Simulation summary

| crystal | space group | system | functional | S at carrier concentration 1e+18 cm⁻³ and T = 300 K [uV/K] | S at carrier concentration 1e+19 cm⁻³ and T = 300 K [uV/K] | S at carrier concentration 1e+20 cm⁻³ and T = 300 K [uV/K] | S at carrier concentration 1e+21 cm⁻³ and T = 300 K [uV/K] |
|---|---|---|---|---|---|---|---|
| Ba2S3 | I41md | conduction-band electrons | r2SCAN+SOC | -692 | -493 | -298 | -108 |